Cd₂NiOsO₆ (cadmium nickel osmium oxide) (P2₁/c) was studied in r2SCAN, where its largest atom-resolved magnetic moment equals 1.58 μB, its saturation magnetic polarisation Js equals 0.00 T and its abs(P(EF)) equals 100 %.